DFT results

TcP [Pnma, #62], (101) surface by DFT-r2SCAN -> surface energy 1.5 J/m²
LiSiB [Pnma, #62], (301) surface by DFT-r2SCAN -> surface energy 0.9 J/m²
Nd₃Ni₂In₂Sn₅ [Cmmm, #65], (100) surface, spin-restricted by DFT-r2SCAN -> surface energy 0.9 J/m²
Zr₂IrAl₃ [R3̄m, #166], (202̄5) surface by DFT-r2SCAN -> surface energy 2.1 J/m²